formula & space group & system & method & remark & result \\
\hline
wurtzite AlN & P6_3mc & N(i)–N(i) pair, charge -1, spin 1/2, about C1 symmetry, nucleus: Al with 5 N at 1.90 to 2.00 Å, 1.91 Å from the atom with the most spin & hybrid DFT (HSE06) & the isotropic part lacks core polarization & ²⁷Al isotropic hyperfine coupling constant 9.67 MHz; ²⁷Al anisotropic hyperfine constant b (A∥ = a + 2b) 3.90 MHz \\
amorphous SiO2 surface carrying 4.1 × 10¹⁴ OH/cm² & - & band of the Si-O stretch of OH bonded to Si (the 3rd highest in wavenumber of 3 such; one mode per cell) at the reacting site before the step O-H* + O-SiMe2(NMe2)* → (O)2SiMe2* + HNMe2 (earlier: SiMe2(NMe2)2 binds at O-H and loses NMe2 as HNMe2), in-plane cell area of 1.5 nm² & rev-vdW-DF2 & such values missed their lab check in r2SCAN+rVV10; one small patch, and a learned potential made the glass & harmonic vibrational frequency 904 1/cm \\
TiO2 & I41/amd & anatase structure, in tension along [110], other stresses relaxed & RPBE & not checked against measurements; in r2SCAN an instability sets in before the peak & engineering strain at the peak of the tensile stress–strain curve 40 % \\
a single B adatom on Ru(10-10) & - & - & RPBE & the same calculation in r2SCAN+rVV10 missed its lab check on barriers; the program warned about an electronic state; the slab's magnetism may be an artefact & hopping diffusion barrier E_hop along the next-easiest direction after the easiest 0.991 eV \\
pristine NiSi(010) in the Pnma setting with b as the smallest lattice parameter & - & surface Ni atom (bonded to 4 Si, and to W of the adsorbate; 0.1 Å above the adsorbate-free surface's top heavy atom) beside intact adsorbed W(NtBu)2(NMe2)2, coverage 0.44 × 10¹⁴ cm⁻² & r2SCAN ΔSCF on r2SCAN+rVV10 geometries & its lab check passed, but had no case like this; the thin slab distorts; the surface is metastable, as it has a lower form; partly dissociated, with a bond stretched by over 18% & binding energy offset of the nickel 2p3/2 photoemission peak from the substrate's own peak -0.43 eV; Ni 2p3/2 BE shift from the substrate line (initial-state part only) -0.39 eV; screening component of the substrate-referenced nickel 2p3/2 binding-energy shift -0.04 eV \\
a free-standing (110) film of 8 cation layers cut from monoclinic (P21/c) HfO2 & - & with 3 HCl taken up on each face per 38 Å² cell & r2SCAN+rVV10 & not checked against measurements & excess energy over the bulk monoclinic (P21/c) polymorph and free HCl molecules at 0 K -52.4 meV per cation \\
clean Si(100)-p(2×2) surface with asymmetric dimers & - & N atom (in C12H29N3Ta; bonded to C and Ta, and to Si of the surface) of reacted Ta(NtBu)(NEt2)3 (split into C12H29N3Ta (on Si) and C4H10N (on Si)), coverage 0.42 × 10¹⁴ cm⁻² & HSE06 ΔSCF on r2SCAN+rVV10 geometries & its lab check passed, but had no case like this; other products may be lower & E_B(N 1s) (adsorbate-free surface E_vac = 0, calibrated to one experimental line) 403.07 eV \\